DFT results

r2SCAN meta-GGA predicts that the rubidium aluminum hydride RbAlH₄ (No. 141) has an energy of formation of -0.28 eV/atom.
r2SCAN meta-GGA predicts that Rb2FeF5 (P4/mmm) has a calculated band gap of 2.30 eV.